Simulation summary

1. O-vacancy–2H complex near the interface of a HfO₂ overlayer on Ge(001), 0.4 Å from the upper (001) face of Ge, interface 1, into amorphous HfO₂: HISS (remark: one site in one model; shallow levels aren't counted; the passivant doesn't stay bonded at the defect; includes a wider rearrangement of the stack) q(EF = E_VBM), Ge 2 e, stable charge q with the Fermi energy at the bottom of the Ge conduction band 0.00 e